Calculated properties

When a barium interstitial (Ba(i)) in α-BaCu2Se2 (in the growth that favours it most) is calculated with r²SCAN with HSE06 band edges (remark: further charges may be stable), the formation energy with Fermi level in mid gap is 6.11 eV.

When a copper vacancy (VCu) in monoclinic YCuSe2 (P2/m, monoclinic) (in the growth that favours it most) is calculated with r²SCAN with HSE06 band edges, the formation energy with Fermi level in mid gap is 0.05 eV.

When Cl on S's site in SrS2 (I4/mcm) (in the growth that favours it most) is calculated with r²SCAN with HSE06 band edges (remark: further charges may be stable), the formation energy with Fermi level in mid gap is 1.18 eV.

We ran r²SCAN+rVV10 with HSE06 band edges on a tellurium vacancy (VTe) in vacancy-ordered double perovskite Cs2TeI6 (in equilibrium with the phases into which the crystal would decompose) and found that its formation energy with Fermi level in mid gap is 2.14 eV.

We ran r²SCAN with HSE06 band edges on an arsenic-on-silicon substitution (AsSi) in monoclinic K6Si2O7 (P21/c, monoclinic) (in the growth that favours it most) and found that its formation energy with Fermi level in mid gap is 1.00 eV.

When Si on Ga's site in CdGa4As4S (R3m) (site 3a at 0 0 0.4, in the growth that favours it most) is calculated with r²SCAN with HSE06 band edges, the formation energy with Fermi level in mid gap is 0.06 eV.

When Pb on Sm's site in Pb2SmAl3O8 (Pn-3m) (in the growth that favours it most) is calculated with r²SCAN with HSE06 band edges (remark: The perfect crystal gains by a distortion that a defect or a carrier set off in another calculation, so it is probably unstable at 0 K, and these numbers are for the undistorted form), the formation energy with Fermi level in mid gap is 0.42 eV.

We ran r²SCAN with HSE06 band edges on a sulfur antisite on the gallium site (SGa) in orthorhombic AgGaS2 (Pna21, orthorhombic) (in the growth that favours it most) and found that its formation energy with Fermi level in mid gap is 2.09 eV.

When a tellurium antisite on the zinc site (TeZn) in monoclinic Cd2ZnTe3 (Cc, monoclinic) (in the growth that favours it most) is calculated with r²SCAN+rVV10 with HSE06 band edges, the formation energy with Fermi level in mid gap is 1.73 eV.

We ran r²SCAN with HSE06 band edges on a chlorine-on-oxygen substitution (ClO) in hexagonal BaZn(BO3)F (P-6, hexagonal) (in the growth that favours it most) and found that its formation energy with Fermi level in mid gap is 2.68 eV.

When the hydrogen interstitial (H(i)) in orthorhombic Ba3HfF10 (Cmcm, orthorhombic) (in the growth that favours it most) is calculated with r²SCAN with HSE06 band edges, the formation energy with Fermi level in mid gap is 0.77 eV.

We ran r²SCAN with HSE06 band edges on a phosphorus-on-silicon substitution (PSi) in tetragonal ZrSiO4 (I41/amd, tetragonal) (in the growth that favours it most) and found that its formation energy with Fermi level in mid gap is -0.80 eV.